First-principles data

Calculations on Ag2Al2STe3 (C2) with HSE yield a formation energy per atom of -0.58 eV atom⁻¹.
With r2SCAN+SOC, we obtain for the (11-20) surface plane of BaMgAuZn (R3m) (d_slab = 9.4 Å) a D(E) averaged from about 0.2 eV below to about 0.2 eV above E_F of 0.640 states/eV per atom.
Calculations on the (010) surface plane of indium(III) oxide (In2O3) (Pbcn) (d_slab = 5.5 Å) with HSE06@PBE yield an electron affinity (EA) of 5.59 eV. In the lab, In2O3 (Ia-3) shows an electron affinity of 4.3 eV.
Calculations on Lu2GeSiO7 (Cm) with RS-DDH yield a calculated widest DOS gap near the Fermi level E_F of 7.452 eV and a calculated ε(lowest unoccupied) − ε(highest occupied) of 7.452 eV.
With HSE, we obtain for the (10-10) surface of Mg2Ga (R32) (4.6 Å film) a work function Φ of 3.82 eV.
Calculations on a neutral Cu self-interstitial (Cu_i) in Ba2CuAuO4 (P4/mmm) (32-site supercell) with BLYP yield a D(E) averaged from about 0.4 eV below to about 0.4 eV above E_F of 0.430 states/eV per atom and a maximum spin magnetic moment on a single atom of 0.000 μ_B.
Calculations on the (11-20) surface of NaGeP (P63mc) (5.4 Å film) with HISS yield a valence band maximum below the vacuum level of 4.42 eV.
With DFT-LDA, we obtain for the (001) surface plane of HfFe4Ge6 (I-42m) (d_slab = 4.3 Å) a net magnetization of 0.85 μB per atom.
With GAM, we obtain for Ge4Zn2O4BrCl3 (P1) (remark: doubtful: it includes the strain energy of another functional's geometry) a formation energy per atom of -1.01 eV atom⁻¹.
With HSE, we obtain for In3BiTe4 (I4/mmm) a D(E) averaged from about 0.2 eV below to about 0.2 eV above E_F of 0.460 states/eV per atom.
Calculations on H2Al2TeSeO10 (C2) with GGA-PBEsol (remark: doubtful) yield a hole effective mass (harmonic mean over directions) of 3.229 m_e.
With HSE, we obtain for Zr4C3Si (P63/mmc) (remark: doubtful) a D(E) averaged from about 0.4 eV below to about 0.4 eV above E_F of 0.173 states/eV per atom.
With PET-OMat-S (machine-learned potential), we obtain for a Te dopant on a Sb site (Te_Sb) in Al8PAs6Sb (Pmm2) (site fraction 1/4) a ΔE_sub of -0.47 eV.
With r2SCAN+D3(BJ), we obtain for a sheet of Sb2OSSe (C2/m) (layer number N = 1) an electron affinity (EA) of 3.31 eV.
With GGA-PBEsol, we obtain for the (11-20) surface of InGa4As3Sb2 (R3m) (6.3 Å film) (remark: doubtful: the gap is so narrow that the bands may be crossed or inverted) a calculated min. direct gap of 0.338 eV.
Calculations on a neutral Te interstitial in Pb4Se3Te (I4/mmm) (32-atom cell) with mBEEF yield a calculated widest DOS gap near the Fermi level E_F of 0.504 eV and a calculated ε(lowest unoccupied) − ε(highest occupied) of 0.504 eV.
Calculations on Ca2RuSi2 (C2/m) with PET-OMAD-S (machine-learned potential) yield a formation energy per atom of -0.60 eV atom⁻¹.
With r²SCAN, we obtain for the neutral In vacancy (V_In) (site 1 of 8) in In8N3Sb5 (Cm) (48-site supercell) a D(E) averaged from about 0.4 eV below to about 0.4 eV above E_F of 0.265 states/eV per atom.
With HSE, we obtain for a neutral Pb vacancy (site 1 of 3) in Pb5Se3Te2 (Immm) (30-atom cell, from the pure elements) (remark: doubtful: it includes the strain energy of another functional's geometry) an energy of formation of 2.41 eV.
With HSE, we obtain for a neutral He interstitial in RbSnCl2I (P-1) (30-atom cell) a maximum host-atom displacement of 0.227 Å.
With GGA-PBEsol, we obtain for the (10-10) surface plane of potassium bismuth sulfide (KBiS2) (P-3m1) (d_slab = 10.5 Å) an electron affinity (EA) of 3.48 eV.
Calculations on the (100) surface plane of RbAgInCl6 (C2) (d_slab = 3.5 Å) with GGA-PBEsol yield a γ_surf of 0.13 J/m^2.
Calculations on a Mg dopant on an In site (Mg_In) (next to 9 In) in CoIn8 (P31m) (site fraction 1/24) with GGA-PBEsol yield a ΔE_sub of -0.02 eV.
Calculations on Ca3Pt4Ga4 (I-42m) with r²SCAN yield a D(E) averaged from about 0.4 eV below to about 0.4 eV above E_F of 0.306 states/eV per atom.